Calculated properties

formula	space group	case	functional	AMSET thermopower at 600 K for 10¹⁹ cm⁻³ hole doping [μV/K]
BaSnTe2	R-3m, #166	temperature: 600, carriers: holes, doping: 19	AMSET in PBEsol with spin-orbit coupling	421
Th3P4-type Th3As4	-	temperature: 600, bands: hse06, carriers: holes, doping: 19	AMSET without the carriers' screening of phonons (r2SCAN's bands fitted to HSE06's, with spin-orbit coupling)	431
AgErTe2	P-42_1m, #113	-	AMSET in r2SCAN with spin-orbit coupling	355
Cs3Au3Bi2	R-3m, #166	-	AMSET in r2SCAN with spin-orbit coupling	491